| formula | symmetry | method | result |
|---|---|---|---|
| DyRhBi | P-62m | r2SCAN | ρλ along the worst axis 39.8 ×10⁻¹⁶ Ω m² |
| CrFeCo14 | P4/mmm | r2SCAN | ρλ along the worst axis 13.5 ×10⁻¹⁶ Ω m²; spin polarization of the current 38 % |